r2SCAN predicts that MgRh4Sc3 in R-3m, no. 166 has a 300 K resistivity of 8-nm-wide square nanowires from r2SCAN, corrected for spin-orbit interaction where applicable of 24.2 uOhm cm, a r2SCAN Drude scattering time τ of electrons at 300 K, including any SOC correction of 37.1 fs, a ρph(77 K) from Ziman's formula (r2SCAN, with any SOC correction) of 0.73 uOhm cm, a plasma frequency ωp (r²SCAN, with any spin-orbit correction) of 5.03 eV, a phonon-limited TCR at 300 K (r2SCAN, including any SOC correction) of 0.372 % per K and a ratio of worst-direction to best-direction resistivity in r2SCAN, after any SOC correction of 1.02.